Computed values

We ran HSE06 on r²SCAN geometries on cleavage along a (10-10) plane doped with C at N sites in hexagonal AlN (P63mc, no. 186) (wurtzite phase, C areal density 1.62 nm⁻², i.e. 1 per 4 in-plane primitive cells, no net charge, cleavage between atomic layers separated by 1.79 Å, mixed Al/N termination on each side) (remark: not checked against measurements; may depend on the slab's thickness) and found that its change in relaxed ideal work of fracture per C atom (energy at the new surface minus that in the bulk, negative if embrittling) is -0.83 eV, its change in relaxed work of separation ΔW_sep/W_sep,0 relative to the pure crystal is -4.6 % and its relaxed cleavage energy (sum over both faces) is 4.46 J m⁻².